First-principles data

Task: estimate the RPBE on r²SCAN geometries result for an extra Mg atom in amorphous WN (relaxed from the largest voids, mean over sites) (remark: not checked against measurements; a learned potential made the glass; the glass settled further at some sites).
Answer: E_sol (ref. bulk Mg) -0.89 eV

Q: What does rev-vdW-DF2 on r²SCAN+rVV10 geometries give for one Kr atom in organosilica glass (SiCOH) with Si:CH3 = 3:2 (model composition Si27C18O45H54) (at the minimum-energy site of one simulation cell, centre 2.64 Å from the closest atom of the guest-free glass, closest contact Kr···H = 2.87 Å) (remark: not checked against measurements; the glass is a bond-switching model)?
A: The binding energy of the dissolved species in the host (free gas as zero, negative if bound) is -0.10 eV.